First-principles data

crystal  symmetry  functional  remark  result  observed
Cs1 Ga5 S8  #12  MACE-MPA-0 (machine-learned potential)  doubtful: it relaxed to a cell whose proportions differ from the given one's by over 8%  heat of formation -0.72 eV per atom  -
molybdenum(IV) telluride  #187  HSE  -  calculated electronic band gap 1.29 eV  MoTe2 (phase not stated): band gap 1.0 eV (approximate)
Co1 Ru2 W1  #166  PET-OMat-S (machine-learned potential)  without LO-TO splitting  highest phonon wavenumber at q = 0 (without LO–TO splitting) 227 cm^-1  -
Sn2Pb3Se3Te2  R-3m  PET-MAD-S 1.6 (machine-learned potential)  without LO-TO splitting  highest phonon wavenumber at q = 0 (without LO–TO splitting) 156 cm^-1  -
Cu1 Ge1 P2  #8  BEEF-vdW  -  density of states N(E) averaged over approximately E_F ± 0.4 eV 0.315 states/eV per atom  -
Fe5 Mn1 Pt2  #47  r²SCAN  -  cell volume per atom 13.4 Å³/atom  -
As4 In7 P1 Sb2  #160  r²SCAN  -  bulk elastic modulus 53 GPa  -
ZrS2O6  P-3m1  rev-vdW-DF2  -  cell volume per atom 14.9 Å³/atom  -